First-principles data

## AgCdAlS3 (Cm)
r²SCAN+SOC results
theoretical smallest direct gap: 1.450 eV

## BaAgSi2P3 (P2_1/m), on the lattice of BaCuSi2P3
DFT-PBEsol results
theoretical smallest direct gap: 1.293 eV